Calculated properties

NbSiS4 [P-3m1] by r2SCAN → calculated energy band gap 0.0 eV
KNaTiO3 [C2/c] by r2SCAN → high-frequency dielectric constant 3.12, wavenumber of the softest optical phonon 72 1/cm, wavenumber of the highest vibrational mode at the Brillouin zone center with TO–LO splitting 866 1/cm, dielectric factor 1/ε∞ − 1/ε0 in the Fröhlich coupling 0.225
Mg2PCl [I-42d] by r2SCAN+rVV10 → magnetic moment 0.0 μB/atom
Y4Pt3 [P4/mmm] by r2SCAN → atomic volume 24 Å³ per atom
ZrP2S6 [P42/m] by HSE06+D3 → magnetic moment 0.0 μB/atom
Th3Ru [Cmcm] by PBEsol → atomic volume 26 Å³ per atom
SrNdON [P4/mmm] by r2SCAN → atomic volume 17 Å³ per atom
In3AsSe3 [Amm2] by r2SCAN → magnetic moment 0.0 μB/atom
CsClO2 [Cmcm] by r2SCAN → atomic volume 23 Å³ per atom
IrTeI [P2_1/m] by r2SCAN+rVV10 → crystal density 8.86 g cm⁻³, cohesive energy Ec 4.07 eV atom⁻¹
Li2HgPb [P4/mmm] by PBEsol with the coupling to phonons → electronic specific heat coefficient γ 4.90 mJ/(mol K²)
Tl2PtBr4 [I4/mmm] by rev-vdW-DF2 → atomic volume 34 Å³ per atom
CsZnAuCl4 [C2] by r2SCAN+rVV10 → magnetic moment 0.0 μB/atom
SeIBr2 [Imm2] by r2SCAN → magnetic moment 0.0 μB/atom
Ga2GeS5 [Cm] by r2SCAN → crystal density 3.50 g cm⁻³, energy relative to competing phases 151 meV per atom
Y2ReOs3 [P63/mmc] by PBEsol with the coupling to phonons → electronic specific heat coefficient γ 33.58 mJ/(mol K²)